DFT results

Q: What does r2SCAN+rVV10 give for the reaction O-H* + MoOCl4 → O-MoOCl3* + HCl on HfO2(-111) (monoclinic, hydroxylated, terminal OH 2.3/nm², bridging OH 2.3/nm²) (surface cell area 1.31 nm²)?
A: The length of the new Mo-O bond in the product is 1.79 Å.